Calculated properties

Calculations on TiF$_{4}$ + CH$_{3}$CH(CH$_{3}$)OH → Ti(CH$_{3}$CH(CH$_{3}$)O)F$_{3}$ + HF (protonolysis, gas phase) with transition-state theory with Eckart tunneling on ωB97M-V//ωB97X-D3(BJ) (remark: this method missed its lab check on rates) yield a decadic logarithm of the reaction rate constant in cm³ per molecule per second at 100 °C in the high-pressure limit of -16.9, a decadic logarithm of the reaction rate constant in cm³ per molecule per second at 200 °C in the high-pressure limit of -16.5, a decadic logarithm of the reaction rate constant in cm³ per molecule per second at 300 °C in the high-pressure limit of -16.2 and a decadic logarithm of the reaction rate constant in cm³ per molecule per second at 400 °C in the high-pressure limit of -15.9.
Calculations on Al(N(CH$_{3}$)$_{2}$)3Cl on Al-terminated Al$_{3}$Ta(110) with RPBE//rev-vdW-DF2 (remark: the same calculation in rev-vdW-DF2 missed its lab check) yield a formation energy E$_{f}$ with respect to solid aluminum and gaseous CH$_{4}$, NH$_{3}$, HCl and H$_{2}$ of 4.48 eV.
With B3LYP-D4/C-PCM, we obtain for the reaction of the HF$_{2}$⁻ anion with Ge(OH)$_{3}$–OGe(OH)$_{3}$ (model compound for GeO$_{2}$) that cleaves the Ge–O linkage in water (3 further explicit waters, etchant at 1 mol/L, associative path) (remark: this method missed its lab check) a ΔG at 25 °C from the lower to the upper of the two points defining the ωB97M-V barrier of 27.9 kJ/mol.
Calculations on the aluminum interstitial in cubic scandium oxide (No. 206) (with the pure elements as reservoirs) with rev-vdW-DF2 with HSE06 band edges (remark: a lower state may be missing; an unsure finite-size correction; not checked against measurements) yield a formation energy for E$_{F}$ in the middle of the band gap of 0.42 eV and an equilibrium charge state for a mid-gap Fermi level of 3 e.
Calculations on an adatom of Sb on free-standing monolayer 1T-PtSe2 with HSE06 (remark: such sites, shapes and spins missed their lab check) yield a total spin magnetisation (q = +1) of 0.0 μB, a nearest-neighbor Sb–Pt distance in charge state +1 of 2.58 angstrom, a z(Sb) − z(outer atomic plane), charge state q = +1 of 1.17 angstrom, a Bader partial charge on the Sb atom, cell charge +1 of 0.91 e, a total spin magnetisation (q = 0) of 1 μB and a nearest-neighbor Sb–Se distance in charge state 0 of 2.54 angstrom.
With HISS, we obtain for an O vacancy near the interface of amorphous HfO2 on amorphous SiO2 (1.2 Å into the amorphous HfO2 from interface 1) (remark: one site in one model; a nearby site is lower; a lower state of another sort isn't counted; a lower structure may be missing; the same calculation in HSE06 missed its lab check) a thermodynamic charge-state transition energy (+2/0) measured from the valence band top of amorphous HfO$_{2}$ of 4.39 eV.
With ωB97X-D3(BJ), we obtain for gaseous HfCl3(OEt) (name: trichloro(ethoxo)hafnium) a zero-point vibrational energy (ZPVE) of 2.023 eV.
With RPBE//r2SCAN+rVV10, we obtain for the reaction S(g) → S(surface) on initially bare Ni(111), after adsorbing 6.4 S per nm² (0.62 nm² cell) (remark: r2SCAN+rVV10 missed its lab check; its electronic state is in doubt) an average ΔE of reaction over the coverage range from zero to the present coverage of -4.38 eV.